Simulation summary

With HSE06, we obtain for Pd5Mn (space group No. 38) (under uniaxial strain of +0.75% in the [100] direction) (remark: doubtful: the result may have an error that comes from the set-up or the analysis) a largest spin moment on one atom of 4.480 μB. Calculations on VTiO3 (space group No. 161) with r2SCAN yield a largest spin moment on one atom of 2.130 μB. Calculations on Mn2TaS4 (space group C2/m) with HSE06 yield a largest spin moment on one atom of 4.046 μB. Calculations on Co2KF5 (space group No. 74) with PBE+U yield a largest spin moment on one atom of 2.790 μB. Calculations on MnPb2O3 (space group No. 164) with PBEsol+SOC yield a largest spin moment on one atom of 3.687 μB and a largest orbital moment on one atom, in size of 0.010 μB. With r2SCAN+rVV10+SOC, we obtain for C12H36Cl12O6S6Tc3 (space group P-1) (at 3 GPa) a largest spin moment on one atom of 2.410 μB and a largest orbital moment on one atom, in size of 0.031 μB. Calculations on MnUBa2O6 (space group No. 225) with r2SCAN yield a largest spin moment on one atom of 4.058 μB. Calculations on Mn2Cl2BrI (space group No. 8) (↑↑↓ spin order) with optB86b-vdW+U yield a largest spin moment on one atom of 4.617 μB and an energy relative to the parallel start of -0.025 meV per Mn atom.